Simulation summary

We ran PET-OMAD-S (machine-learned potential) on NbVP8 in C2 and found that its Hill-averaged shear modulus GH is 77.80 GPa, its modulus of elasticity (Hill average) is 192.6 GPa, its maximum zone-centre vibrational frequency of the computational cell is 491.4 1/cm, its energy of mixing ΔE_mix (reference states: VP4 and NbP4, both in space group C2/c) is 14.90 meV per atom, its polycrystalline Poisson's ratio ν (Hill average) is 0.238 and its polycrystalline longitudinal sound velocity is 7.504 km/s. When Fr2NiF4 in I4/mmm is calculated with PET-MAD-S 1.6 (machine-learned potential), the Hill-averaged shear modulus GH is 6.24 GPa, the modulus of elasticity (Hill average) is 17.04 GPa, the elastic stiffness constant C11 is 23.72 GPa, the elastic stiffness constant C12 is 18.07 GPa, the elastic stiffness constant C13 is 17.78 GPa and the elastic stiffness constant C33 is 41.88 GPa.